Calculated properties

DD-r²SCANH with spin-orbit coupling predicts that BiSrO<sub>2</sub>I in Cmcm has a DD-r²SCANH direct–fundamental gap difference E<sub>g</sub>,dir − E<sub>g</sub> of 0.28 eV. r²SCAN+U gives Co<sub>2</sub>MgLiO<sub>4</sub> in P2/m a crystallographic density D<sub>x</sub> of 4.83 g/cm3. r²SCAN gives Cs3(N3)Te in Cm a mean atomic volume of 40.0 Å^3/atom. r²SCAN+rVV10 gives MnCaSb<sub>2</sub> in Pnma a mean atomic volume of 25.6 Å^3/atom.